At the GGA-PBEsol level, In4GaAs4Sb [I-4m2] shows an atomic volume of 28.2 Å3/atom.
At the r²SCAN level, Mg2TaO3 [C2/m] shows an average nearest-neighbor distance at the 6-coordinate Ta site of 2.246 Å.
According to r2SCAN+SOC, W$_{2}$HfSi$_{2}$C$_{5}$ [#156] has an electronic density of states near the Fermi level (within about 0.2 eV) of 0.465 states/eV per atom.
At the HSE level, stannite Cu$_{2}$HgGeS$_{4}$ (+1% biaxial strain in the (110) plane, other dimensions held) shows a computed band-gap energy of 1.14 eV. As measured, unstrained Cu2HgGeS4 (high-temperature orthorhombic, Pmn21) has a band gap of 1.6 eV.
According to r²SCAN, MgYPd2 [P4/mmm] has a basal-plane resistivity scaling figure of merit (ρ$_{0λ}$) of 13.73 10⁻¹⁶ Ω m² and a ρ$_{0}$ × λ (∥ c) of 10.48 10⁻¹⁶ Ω m².
At the r²SCAN level, Rb$_{3}$VO$_{4}$ [#215] shows a ΔH$_{f}$ of -2.26 eV/atom.
At the r2SCAN+rVV10 level, GeFBr [#12] shows an atomic volume of 24.1 Å3/atom.
According to WC, ZrRuPdGa [F-43m] has a computed band-gap energy of 0.00 eV.
According to HSE06+D3, CaClI [#12] (at 0.5 GPa) has a softest optical mode frequency at q = 0 (negative if unstable) of 43.36 1/cm.
According to HSE, Ag$_{2}$GeMoN$_{4}$ [#82] has a density of 6.670 g/cm³, a nearest-neighbor distance averaged over all atoms of 1.976 Å, a lattice parameter a of 5.030 Å, a cell parameter along the c axis of 8.665 Å and an average nearest-neighbor distance at the 4-coordinate Ag site of 2.386 Å.
According to PET-OMAD-S (machine-learned potential), BaLaCu2Zn2 [P-3m1] (remark: doubtful: it relaxed to a cell whose proportions differ from the given one's by over 8%) has a ΔH$_{f}$ of -0.13 eV/atom.
At the GGA-PBEsol level, YScC [P2/m] (+1.6% uniaxial strain along [010]) (remark: without LO-TO splitting) shows an ω$_{max}$(Γ) of 535 1/cm.
According to GGA-PBEsol, chalcopyrite MgSiP$_{2}$ [#122] (+1% uniaxial strain along [100]) has a ΔE vs. the undeformed cell of 0.444 meV atom⁻¹ and an applied uniaxial stress (σ > 0 for tension) of 0.704 GPa.
According to r²SCAN, TaGe [I41md] (on the lattice of TaP) has an electronic density of states near the Fermi level (within about 0.2 eV) of 0.748 states/eV per atom and a mean Fermi velocity ⟨v$_{F}$⟩ of 2.582 10⁵ m/s.
At the r2SCAN-L level, MnZnSn [#129] (remark: not the ground state; doubtful: it includes the strain energy of another functional's geometry) shows a ΔH$_{f}$ of -0.05 eV/atom.
According to SCAN+rVV10, Sr$_{2}$IrCd [#8] has an electronic density of states near the Fermi level (within about 0.4 eV) of 0.585 states/eV per atom.